Computed values

| Compound | Space group | Method | Result | experiment |
|---|---|---|---|---|
| C5H9BCl3CuNO3 | Cc | r2SCAN+rVV10 shifted to the HSE06 gap | absorption threshold for vertical transitions at α = 1 μm⁻¹ 3.47 eV; calculated absorption onset energy minus bandgap 0.09 eV; absorption threshold for vertical transitions at α = 10 μm⁻¹ 4.54 eV; α at 589 nm (direct transitions only) 0.00 per μm; ideal PCE at 0.5 μm absorber thickness (direct transitions only) 0.9 % | - |
| BaLaSb2Se6 | P21/c | r2SCAN+rVV10 | dE_g/dP -142 meV/GPa; calculated ∂E<sub>g</sub>/∂(ln V) 4.98 eV; calculated V(∂E<sub>g</sub>^dir/∂V) 5.80 eV; bulk modulus under hydrostatic loading 35.2 GPa | - |
| Ba<sub>2</sub>PdBi<sub>3</sub> | Pmm2 | r2SCAN+rVV10 | imaginary part of the interband dielectric function at 3 eV 8.6; imaginary part of the interband dielectric function at 5 eV 6.5 | - |
| Cu<sub>17</sub>Mg<sub>7</sub>O<sub>24</sub> | Pmm2 | HSE06 | size of the largest magnetic moment inside any copper atomic sphere 0.76 Bohr magnetons; size of the largest magnetic moment inside any oxygen atomic sphere 0.18 Bohr magnetons | - |
| K<sub>3</sub>NpSn<sub>2</sub>Se<sub>6</sub> | C2/m | r2SCAN+rVV10 | Np 6d contribution to N(E<sub>F</sub>) in states per eV per Np atom 0.15; Np 5f contribution to N(E<sub>F</sub>) in states per eV per Np atom 0.53; Sn 5s contribution to N(E<sub>F</sub>) in states per eV per Sn atom 0.47; Sn 5p contribution to N(E<sub>F</sub>) in states per eV per Sn atom 0.019; Se 4p contribution to N(E<sub>F</sub>) in states per eV per Se atom 0.33 | - |
| C<sub>5</sub>H<sub>4</sub>BaN<sub>2</sub>O<sub>5</sub> | P-1 | HSE06 | calculated minimum direct band gap 4.88 eV; calculated energy gap including spin-orbit interaction 4.88 eV | - |
| Ba3MgSn2O9 | P-3m1 | r2SCAN | unscreened plasma frequency 1.69 eV; rms band velocity at the Fermi level 1.80 ×10⁵ m/s; resistivity–mean free path product (ρλ) 33.8 ×10⁻¹⁶ Ω m²; min. plasma freq. 0.98 eV; maximum plasma energy ħω_p 1.95 eV; product of resistivity and electron mean free path along the most favourable axis 26.0 ×10⁻¹⁶ Ω m² | - |
| Y<sub>6</sub>Cu<sub>2</sub>S | P2<sub>1</sub>/c | r2SCAN | atomic volume 26 Å³ per atom | - |
| RbBr·H<sub>2</sub>O | Pmma | r2SCAN+rVV10 shifted to the HSE06 gap | absorption threshold for vertical transitions at α = 1 μm⁻¹ 5.68 eV; calculated absorption onset energy minus bandgap 0.10 eV; absorption threshold for vertical transitions at α = 10 μm⁻¹ 6.57 eV; α at 589 nm (direct transitions only) 0.00 per μm; ideal PCE at 0.5 μm absorber thickness (direct transitions only) 0.0 % | - |
| KHg2O2I | P6222 | r2SCAN+rVV10 shifted to the HSE06 gap | n<sub>o</sub>(589 nm) 2.27; n<sub>c</sub>(589 nm) 2.02 | - |
| CoPd<sub>7</sub> | Fm-3m | r2SCAN with spin–orbit coupling | magnetization due to electron spin 0.48 T | - |
| Na<sub>2</sub>LiRhCl<sub>6</sub> | R3 | r2SCAN | energy separation between the two highest valence bands 0.00 eV | - |
| AgMnInCl6 | P42nm | r2SCAN+U | mean Ag Bader volume 19.0 Å³; mean Mn Bader volume 11.7 Å³; mean In Bader volume 13.9 Å³; mean Cl Bader volume 29.2 Å³ | - |
| FrLuTe<sub>4</sub> | P4/nbm | r2SCAN+rVV10 | EFG V<sub>zz</sub> (Fr) -17.5 ×10²¹ V/m²; η<sub>Q</sub>(Fr) 0.00; EFG V<sub>zz</sub> (Lu) 5.04 ×10²¹ V/m²; η<sub>Q</sub>(Lu) 0.00; magnitude of the Lu quadrupole coupling constant 426 MHz; highest ν<sub>NQR</sub>(Lu) 91.2 MHz | - |
| Cs3KAu2O | Immm | r2SCAN shifted to the HSE06 gap | refractive index in the long-wavelength limit 1.99; ion-clamped dielectric constant 3.96; index of refraction at 589 nm 2.19; Δn (long-wavelength limit) 0.182; optical birefringence at 589 nm 0.460; absorption threshold for vertical transitions at α = 1 μm⁻¹ 1.93 eV | - |
| Ni<sub>3</sub>Sb<sub>2</sub>Se<sub>2</sub> | C2/m | r2SCAN | Ni 3d contribution to N(E<sub>F</sub>) in states per eV per Ni atom 0.34; Sb 5s contribution to N(E<sub>F</sub>) in states per eV per Sb atom 0.036; Sb 5p contribution to N(E<sub>F</sub>) in states per eV per Sb atom 0.30; Se 4p contribution to N(E<sub>F</sub>) in states per eV per Se atom 0.21 | - |
| K<sub>3</sub>GdP<sub>2</sub> | Ibam | r2SCAN+rVV10 shifted to the HSE06 gap | refractive index in the long-wavelength limit 2.31; ion-clamped dielectric constant 5.36; index of refraction at 589 nm 2.75; Δn (long-wavelength limit) 0.185; optical birefringence at 589 nm 0.264; absorption threshold for vertical transitions at α = 1 μm⁻¹ 2.16 eV | - |
| Y<sub>2</sub>Ir<sub>3</sub>AlSi<sub>4</sub> | P-4m2 | r2SCAN | d<sub>NN</sub>(Ir–Si) 2.36 Å; d<sub>NN</sub>(Al–Si) 2.51 Å; d<sub>NN</sub>(Y–Si) 3.08 Å | - |
| YbB6 | Pm-3m | r2SCAN | shear modulus of elasticity 89.7 GPa; elastic modulus 227 GPa; Poisson's ratio σ 0.26; crystallographic density D<sub>x</sub> 5.69 g cm⁻³; bulk modulus under hydrostatic loading 161 GPa; universal anisotropy 4.3 | density = 5.53 g/cm³ (300 K, X-ray), bulk modulus = 166 GPa (single crystal, 200 K, ultrasonic) |
| TaMnFeCo | F-43m | r2SCAN | on-site magnetic moment m_Ta -0.35 Bohr magnetons; on-site magnetic moment m_Mn 3.30 Bohr magnetons; on-site magnetic moment m_Fe 1.37 Bohr magnetons; on-site magnetic moment m_Co 1.21 Bohr magnetons | - |
| Cs₄UBr₇ | C2/m | r2SCAN+U | Bader partial charge averaged over Cs sites 0.86 e; Bader partial charge averaged over U sites 2.00 e; Bader partial charge averaged over Br sites -0.78 e | - |
| WFe<sub>4</sub>Ni | F-43m | r2SCAN | unscreened plasma frequency 3.64 eV; rms band velocity at the Fermi level 2.61 ×10⁵ m/s; resistivity–mean free path product (ρλ) 10.7 ×10⁻¹⁶ Ω m²; degree of transport spin polarisation -7 % | - |
| Cu<sub>2</sub>AuZn | Pmm2 | r2SCAN | DOS at E<sub>F</sub> with SOC 0.27 per eV per atom | - |
| Rb<sub>4</sub>PbU<sub>3</sub>O<sub>12</sub> | Im-3m | r2SCAN | η<sub>Q</sub>(U) 0.00 | - |